Simulation summary

* amorphous Al$_2$O$_3$ with a surface OH density of 7.2 nm⁻², surface O atom (bonded to H and 2 Al; donating an H bond to O; 2.5 Å below the adsorbate-free surface's top heavy atom) beside intact adsorbed SiH2Cl2, surface concentration Γ = 0.90 nm⁻²: r2SCAN on r2SCAN+rVV10 geometries (remark: one small patch, and a learned potential made the glass; the surface is metastable, as it has a lower form; a bond of the surface opens) initial-state Bader charge of O (no core hole) -1.56 e, final-state Bader charge of O, including the core-hole charge -0.92 e
* α-cristobalite SiO$_2$(101) with OSiMe3 and OH coverages of 2.4 and 2.4 nm⁻², O atom (in OH; bonded to H, and to C of the surface; accepting an H bond from O, donating an H bond to O) of reacted H2O2 (split into CH4O (with CH3 from the slab, with no bond to the surface) and OH (on Si)), surface concentration Γ = 0.61 nm⁻²: r2SCAN on r2SCAN+rVV10 geometries (remark: one of several forms of this termination; other products may be lower) initial-state Bader charge of O (no core hole) -1.20 e, final-state Bader charge of O, including the core-hole charge -0.72 e, Bader electrons gained by the adsorbate upon core-hole creation (overestimates the charge transfer) 0.33
* clean monoclinic HfO$_2$(-111) surface, surface O atom (bonded to 2 Hf, and to Hf of the adsorbate; level with the adsorbate-free surface's top heavy atom) beside intact adsorbed HfCl4, surface concentration Γ = 0.76 nm⁻²: r2SCAN on r2SCAN+rVV10 geometries (remark: partly dissociated, with a bond stretched by over 18%) initial-state Bader charge of O (no core hole) -1.28 e, final-state Bader charge of O, including the core-hole charge -0.78 e